With r2SCAN, we obtain for Sr3Ru4Sn4 in I-43m a density of states at the Fermi level with spin-orbit coupling of 0.66 per eV per atom.
Calculations on HfNiCu in I4mm with r2SCAN yield a density of states at the Fermi level with spin-orbit coupling of 0.36 per eV per atom and a spin-orbit-corrected cohesive energy E_coh of 5.16 eV per atom.
With r2SCAN, we obtain for CaNi₅Sn in Pnma, no. 62 a density of states at the Fermi level with spin-orbit coupling of 0.82 per eV per atom.
Calculations on Pt₂RhSc₈ in C2/m, no. 12 with r2SCAN yield a density of states at the Fermi level with spin-orbit coupling of 0.80 per eV per atom and a spin-orbit-corrected cohesive energy E_coh of 5.10 eV per atom.
Calculations on NbReSi in Ima2 with r2SCAN yield a density of states at the Fermi level with spin-orbit coupling of 0.41 per eV per atom.
Calculations on Ag₄S₄Te in I4/m, no. 87 with r2SCAN yield a density of states at the Fermi level with spin-orbit coupling of 0.55 per eV per atom.
With r²SCAN+rVV10, we obtain for Tl8Po3 in C2/m a density of states at the Fermi level with spin-orbit coupling of 0.35 per eV per atom.
Calculations on As₄CrPt₃Sr₂ in P-4m2, no. 115 with r2SCAN yield a density of states at the Fermi level with spin-orbit coupling of 0.31 per eV per atom.
With r2SCAN, we obtain for GeHfNi₅ in P4/mmm, no. 123 a density of states at the Fermi level with spin-orbit coupling of 0.22 per eV per atom.
With r2SCAN, we obtain for VPd6Hg in P4/mmm a density of states at the Fermi level with spin-orbit coupling of 0.62 per eV per atom.
Calculations on Hf4InSiC2 in P-6m2 with r2SCAN yield a density of states at the Fermi level with spin-orbit coupling of 0.34 per eV per atom.
Calculations on CoIrLa₆Mg₂ in I4/m, no. 87 with r2SCAN yield a density of states at the Fermi level with spin-orbit coupling of 1.04 per eV per atom and a spin-orbit-corrected cohesive energy E_coh of 3.95 eV per atom.
With r²SCAN+rVV10, we obtain for AuSY₃ in Pnma, no. 62 a density of states at the Fermi level with spin-orbit coupling of 0.43 per eV per atom.
Calculations on HfNbZr₁₄ in Amm2, no. 38 with r2SCAN yield a density of states at the Fermi level with spin-orbit coupling of 1.01 per eV per atom and a spin-orbit-corrected cohesive energy E_coh of 5.61 eV per atom.
With r²SCAN+rVV10, we obtain for BiUTe in P4/nmm a density of states at the Fermi level with spin-orbit coupling of 0.48 per eV per atom.
Calculations on Co₃Cu₄Hf₂ in Fmmm, no. 69 with r2SCAN yield a density of states at the Fermi level with spin-orbit coupling of 0.53 per eV per atom and a spin-orbit-corrected cohesive energy E_coh of 4.84 eV per atom.